With HISS + transition-state theory with r2SCAN prefactors, we obtain for two H sitting in one O vacancy of amorphous In-Zn oxide having In:Zn = 1:2 (averaged over sites) (remark: a learned potential made the glass; not checked against measurements) a log10 of the lowest-barrier hop's rate per second (charge 0, H moves among the metals, at 100 °C) of 4.5, a log10 of the lowest-barrier hop's rate per second (charge 0, H moves among the metals, at 250 °C) of 7.1 and a log10 of the lowest-barrier hop's rate per second (charge 0, H moves among the metals, at 400 °C) of 8.5.
Calculations on gaseous Fe(PF3)3 with PBE0-D3(BJ) yield an energy of the broken-symmetry singlet relative to the triplet of 64.8 kJ/mol.
With r2SCAN + Landauer transport, we obtain for the Σ21 (4-21)[11-2] symmetric tilt grain boundary in CsCl-type NiAl (remark: this method missed its lab check on pure metals' clean boundaries) a specific resistance of 0.620 fΩ m², a mean electron reflection probability of 38.9 % and a Landauer conductance per area of 0.6273 ×10¹⁵ S/m².
With LC-ωPBE-D3(BJ)/SMD//B3LYP-D4, we obtain for the aqueous cleavage of the Si-Si bond of SiH2(OH)-SiH2CH3 (a cluster model of carbon-doped silicon) by water (in neat water with 3 additional explicit waters, direct route without adduct formation) (remark: this method missed its lab check) a Gibbs energy of the reactant complex relative to the separated reactants (25 °C) of 14.9 kJ/mol, a Gibbs energy of the transition state relative to the separated reactants (Si-O forms, Si-Si breaks and 4 H transfers, 25 °C) of 146.5 kJ/mol and a Gibbs energy of the product complex relative to the separated reactants (25 °C) of -79.8 kJ/mol.
With r²SCAN, we obtain for Cl on O's site in amorphous In-Zn oxide (In:Zn = 2:1) (charge -1, as a chloride ion, with two electrons trapped near it, with Cl bonded to In at 2.61 Å, Zn at 2.63 Å, In at 2.67 Å, In at 2.77 Å) (remark: a learned potential made the glass; in a larger cell the conduction band may take its electrons) a highest harmonic wavenumber of the defect's atoms, with the host held of 243 cm-1 and a Bader charge of that Cl of -0.69 e.
With optB88-vdW//rev-vdW-DF2, we obtain for the elementary step *CH2NH2 → *CH2NH + *H over Sc/Si-terminated ScSi(010) (lattice parameters ordered c < a < b) (remark: the same calculation in rev-vdW-DF2 missed its lab check) an activation barrier from the adsorbed reactant of 1.06 eV.
With rev-vdW-DF2, we obtain for cyclo[CH(O)CHCHCHCHCH]* + O* → cyclo[CCH(O)CHCHCHCH]* + OH* on Mo(111) (remark: this method missed its lab check) an activation barrier from the separately adsorbed reactants of 1.49 eV.
With scalar-relativistic r2SCAN, we obtain for a single gas-phase pair of neutral Se and W atoms (lowest electronic state found, interaction energy divided by the bare nuclear Coulomb repulsion) (remark: not checked against measurements) a screening function (0.35 Å apart) of 0.0833, a screening function (0.4 Å apart) of 0.0648, a screening function (0.45 Å apart) of 0.0514, a screening function (0.5 Å apart) of 0.0410, a screening function (0.6 Å apart) of 0.0257 and a screening function (0.7 Å apart) of 0.0166.